crystal, space group, system, theory, remark, CBM depth below vacuum [eV]
(101) tetragonal scheelite bismuth vanadate surface, -, 9.3 Å thick film, HISS, -, 3.0
(100) RbBaBr3 surface, Pmmn, 7.3 Å thick film, HSE12s, -, 1.4
(11-20) CoRhF6 surface, R-3, 7.4 Å thick film, DFT (r2SCAN), -, 7.6
AgBSe2, -, nanosheet, DFT (r2SCAN), -, 4.0
WSTe, -, nanosheet, DFT-LDA, -, 4.0
(001) magnesium orthogermanate surface, Fddd, 10.8 Å thick film, HISS, -, 2.9
mercuric bromide, P-3m1, "nanosheet, thickness 1 layer", r²SCAN+D3(BJ), -, 4.7
(100) AgCuAl2Se4 surface, I-42m, 14.0 Å thick film, MS0, -, 4.8
(110) MgLa2O4 surface, Cmce, 12.5 Å thick film, DFT (r2SCAN), -, 1.2
(100) MgZn2WN4 surface, I-42m, 11.7 Å thick film, DFT (r2SCAN), -, 5.3
(100) Rb2MgHF3 surface, Immm, 8.1 Å thick film, r²SCAN+rVV10, -, 0.4
(110) cesium peroxide surface, Cmce, 10.6 Å thick film, hybrid DFT (HSE06), -, 0.6
ordered InP0.5Sb0.5, -, "slab model of the (110) surface, ca. 9 Å thick", HISS, -, 3.7
Tl2CdGeS4, I-42m, "(100) surface, 7.7 Å film", DFT (PBEsol), -, 4.8
InSbSnS, R3m, "(11-20) surface, 7.1 Å film", hybrid DFT (HSE06), -, 3.9
strontium peroxide, -, "slab model of the (100) surface, t ≈ 10 Å, outermost O atoms replaced with S", HISS, -, 2.5
KCuH2, C2/m, "(110) surface, 4.2 Å film", HISS, -, 1.4
WMoS2Te2, -, "Se_S center (next to 1 Mo and 2 W) in a sheet, 1 in every 12 substituted", rev-vdW-DF2, doubtful, 3.5
(100) ScCuOS surface, P4/nmm, 7.2 Å thick film, r²SCAN+D3(BJ)-ATM, "doubtful: the cells may differ in a second way, such as a distortion that only some of them made, so their differences needn't come from the stated change", 2.3
ScSe2, -, nanosheet, r²SCAN+D3(BJ), -, 4.4
scandium oxyiodide, -, nanosheet, hybrid DFT (HSE06), -, 3.3
(110) Lu2Zr2O7 surface, C2/m, 10.9 Å thick film, EV93, -, 2.2
(010) Y2PdGe surface, Amm2, 3.9 Å thick film, hybrid DFT (HSE06), -, 1.9
(001) Cu2HfSSe2 surface, C2/m, 19.9 Å thick film, hybrid DFT (HSE06), -, 3.6